DFT results

When A15 Mo3Sn is calculated with r2SCAN+SOC, the electronic density of states near the Fermi level (within about 0.4 eV) is 0.554 states/eV per atom.